DFT (r2SCAN) run on iron sesquioxide, film with its surfaces parallel to the (100) planes, t ≈ 10 Å, outermost Fe atoms replaced with Al (remark: doubtful) finished: ionization energy = 5.30 eV
r2SCAN+D3(BJ) run on Cs2Cu3F12Sn (space group R-3m), neutral copper monovacancy, 36-atom simulation cell (remark: not the ground state; doubtful: the moment doesn't fit the electron count, so bands are partly filled on this k-mesh) finished: net spin moment of the cell = 4.279 μB, largest spin moment on one atom = 0.959 μB
DFT (r2SCAN) run on Cd2Mg2S3Se (space group P3m1) finished: lattice constant a = 4.134 Å, lattice constant c = 13.44 Å
DFT (PBEsol) run on Nb2VFe (space group P4/mmm) finished: volume = 14.4 Å³/atom
hybrid DFT (HSE06) run on Ag6AlIn (space group P4/mmm), silver-site platinum (next to 8 Ag, 2 Al and 2 In), 1 of 24 replaced finished: density of states within about 0.4 eV of the Fermi level = 0.279 states/eV per atom
DFT (r2SCAN) run on TiVInC (space group P63mc), (11-20) surface, 4.6 Å film finished: work function = 3.85 eV
HISS run on AgAuCu2Sn2 (0 1 0) surface (space group Cmcm), thickness t = 12.6 Å finished: density of states within about 0.2 eV of the Fermi level = 0.232 states/eV per atom
GW (G0W0@r2SCAN) run on Cs4FeO3 (space group P-1), neutral oxygen self-interstitial, 32-atom simulation cell finished: calculated gap between filled and empty levels = 1.586 eV
MACE-MPA-0+D3(BJ) (machine-learned potential) run on CrH6K2Na (space group Fm-3m) finished: longitudinal speed of sound in a polycrystal = 5.159 km/s, transverse speed of sound in a polycrystal = 3.257 km/s, elastic Debye temperature = 453.9 K
DFT (PBEsol) run on Fe4PdPt (space group F-43m), iron-site chromium, 1 of 16 replaced (remark: doubtful) finished: substitution energy = 0.06 eV
DFT (r2SCAN) run on RbSTl (space group P3m1), sulfur-site selenium, 1 of 9 replaced finished: calculated widest gap near the Fermi level = 1.846 eV, calculated gap between filled and empty levels = 1.846 eV
DFT (r2SCAN) run on Fe2Ni6Pt (space group C2/m) finished: density of states within about 0.4 eV of the Fermi level = 0.826 states/eV per atom, spin polarisation near the Fermi level = -65.69 %, largest spin moment on one atom = 3.137 μB